Simulation summary

thermal ALD of Pt on Pt(111) from PtF6, then CH3CH(CH3)OH, doses: 10 Pa for 2 s then 100 Pa for 10 s, with 5 s purges by a mean-field microkinetic model on optB88-vdW//rev-vdW-DF2 (worse than guessing on published processes) (remark: this model missed its lab check; no growth of Pt; that may be false, as this functional puts deposition too far uphill) => net Pt GPC at 200 °C 0.00 atoms/nm²